Simulation summary

| Compound | Space group | System | Method | Remark | Result | experiment |
|---|---|---|---|---|---|---|
| tetragonal Ni₂MnGa(100) surface | I4/mmm, tetragonal | 7.5 Å thick layer | DFT (LDA) | - | net magnetic moment μ 1.07 Bohr magnetons per atom | - |
| MgCdTi2O6 | R3 | - | DFT-PBEsol | - | mass density 5.050 g/cc; average nearest-neighbor distance ⟨dNN⟩ 1.914 Å; lattice parameter along the a axis 5.211 Å; unit-cell parameter c 13.78 Å; mean interatomic distance between cadmium and its 6 nearest neighbouring atoms 2.322 Å; mean interatomic distance between magnesium and its 6 nearest neighbouring atoms 2.107 Å | - |
| wurtzite GaP(101̄0) surface | - | 9.9 Å thick layer | PET-OMat-S (machine-learned potential) | - | surface energy 0.64 J m⁻² | GaP (zinc-blende, F-43m): surface energy 1.9 J/m² ((110) face) |
| monoclinic CdHg₄Te₅ | Cm, monoclinic | substitutional sulfur on the tellurium site (S_{Te}) (site 4 of 5), 1 of 15 replaced | PET-OMAD-S (machine-learned potential) | - | substitution energy 0.02 eV | - |
| hexagonal BaCl₂(101̄0) surface | P6̄2m, hexagonal | 6.9 Å thick layer | DFT-r2SCAN | - | surface energy 0.34 J m⁻² | - |
| tetragonal Pt₂CdZn | P4/mmm, tetragonal | substitutional tin on the cadmium site (Sn_{Cd}), 1 of 8 replaced | DFT-PBEsol | - | density of states within about 0.4 eV of the Fermi energy 0.225 states/eV per atom | - |
| hexagonal CdZnS₂(101̄0) surface | P6₃mc, hexagonal | 6.9 Å thick layer | DFT-HSE06 | - | calculated smallest valence-to-conduction band gap at the same k-point 2.511 eV | - |
| monoclinic BiSbSeTe₂ | C2/m, monoclinic | - | PBE+D3 | doubtful: it includes the strain energy of another functional's geometry | formation energy per atom -0.25 eV atom⁻¹ | - |
| SnGeO4 | - | (100) film, about 10 Å thick ({110} on the underlying tetragonal axes) | DFT-PBEsol | - | calculated band-gap energy 0.65 eV | - |
| monoclinic HgZn₄Te₅ | Cm, monoclinic | neutral mercury-on-tellurium antisite (Hg_{Te}) (site 1 of 5), 30 atoms/cell | DFT-PBEsol | - | calculated ε(lowest unoccupied) − ε(highest occupied) 0.000 eV | - |
| monoclinic Rb₂Mg₈YLuSb₈ | C2/m, monoclinic | - | DFT-PBEsol | - | shear sound speed (polycrystalline) 2.364 km/s; elastic-constant Debye temperature TD 254.2 K | - |
| rhombohedral Si₉C(112̄0) surface | R3m, rhombohedral | 3.7 Å thick layer | DFT-PBEsol | - | average nearest-neighbor distance ⟨dNN⟩ 2.137 Å; height difference between the highest and lowest nuclei in the film 2.588 Å; minimum interatomic distance 1.814 Å | - |
| tetragonal LiFeP | P4/nmm, tetragonal | - | AM05 | - | density of states within about 0.4 eV of the Fermi energy 0.502 states/eV per atom | - |
| rhombohedral Y₂TeSe | R3̄m, rhombohedral | neutral tellurium vacancy (V_{Te}), 28 atoms/cell | TPSS | - | density of states within about 0.4 eV of the Fermi energy 0.471 states/eV per atom | - |
| SnGe4SiN8 | C2/m | neutral Si-on-Ge antisite (4-fold site), 28-atom cell, from the pure elements | DFT-PBE | - | formation energy E_f -1.51 eV | - |
| B1 BaO(001) surface | - | 16.8 Å thick layer | rev-vdW-DF2 | - | calculated smallest valence-to-conduction band gap at the same k-point 2.019 eV | bulk BaO (NaCl type, Fm-3m): smallest direct gap 3.98 eV (single crystal, 2 K, direct gap at X point) |
| diaspore (HAlO₂) | - | (010) face, 7.1 Å thick layer | HSE06@PBE | - | calculated smallest valence-to-conduction band gap at the same k-point 5.697 eV | - |
| cubic Ta₂MoCo | Fm3̄m, cubic | - | DFT-PBE | without LO-TO splitting | maximum zone-center phonon frequency (no LO-TO splitting) 233 cm⁻¹ | - |
| HAlS₂ | - | 2D form | r²SCAN+D3(BJ)-ATM | - | calculated band-gap energy 2.41 eV | - |
| wittichenite (Cu₃BiS₃) | - | substitutional selenium on the sulfur site (Se_{S}) (site 2 of 3), 1 of 12 replaced | DFT-HSE06 | - | calculated largest energy gap near the Fermi level 1.540 eV; calculated ε(lowest unoccupied) − ε(highest occupied) 1.540 eV | undoped Cu3BiS3 (P212121): optical gap 1.4 eV (direct forbidden Tauc fit, optical absorption) |
| orthorhombic W₃Si₂Ge₄ | Fmm2, orthorhombic | - | SevenNet-l3i5 (machine-learned potential) | - | B0 196 GPa | - |
| cubic YSn₃(111) surface | Pm3̄m, cubic | 10.6 Å thick layer | DFT (LDA) | - | average nearest-neighbor distance ⟨dNN⟩ 3.108 Å; height difference between the highest and lowest nuclei in the film 8.121 Å; minimum interatomic distance 3.062 Å | - |
| CsCl-type BeCo(110) surface | - | 14.5 Å thick layer | DFT-PBEsol | - | average nearest-neighbor distance ⟨dNN⟩ 2.207 Å; height difference between the highest and lowest nuclei in the film 12.73 Å; minimum interatomic distance 2.192 Å | - |
| anhydrite (CaSO4) | Cmcm | (001) surface, 7.0 Å film | DFT-PBEsol | - | calculated band-gap energy 5.53 eV | - |
| monoclinic Cd₃ZnSSe₃(010) surface | Cm, monoclinic | 10.4 Å thick layer | DFT-HSE06 | - | electron affinity χ 3.82 eV | - |
| trigonal TiNi₃Al₂ | P3̄m1, trigonal | - | DFT-PBE | doubtful: it includes the strain energy of another functional's geometry | formation energy per atom -0.60 eV atom⁻¹ | - |
| trigonal MgZn₂Se₃(112̄0) surface | P3m1, trigonal | 6.1 Å thick layer | DFT (LDA) | - | valence band maximum below the vacuum level 5.84 eV | - |
| monoclinic BeAlGaO₄ | P2₁/m, monoclinic | - | DFT-PBE | - | longitudinal wave velocity of the polycrystalline aggregate 7.897 km/s; shear sound speed (polycrystalline) 3.979 km/s; elastic-constant Debye temperature TD 595.4 K | - |
| monoclinic Mg₅AlIn | C2/m, monoclinic | - | PET-MAD-S 1.6 (machine-learned potential) | - | formation energy per atom -0.06 eV atom⁻¹ | - |
| tetragonal Fe₂SeTe | P4/nmm, tetragonal | 2D form, layer number N = 1 | PBE+D3(BJ) | doubtful | density of states within about 0.2 eV of the Fermi energy 0.405 states/eV per atom; spin polarization near EF -22.08 % | - |
| monoclinic Au₃Cd₂(001) surface | C2/m, monoclinic | 14.2 Å thick layer | PBEsol+D3(BJ) | - | density of states within about 0.2 eV of the Fermi energy 0.257 states/eV per atom | - |
| α-Ti | P6₃/mmc, hexagonal | neutral hydrogen in an interstitial position (Hᵢ), in-plane strain: +2.4% biaxial, plane: (0001), cell size: 36 atoms, μi = μi(pure element) | SevenNet-0 (machine-learned potential) | - | formation energy E_f -1.00 eV | - |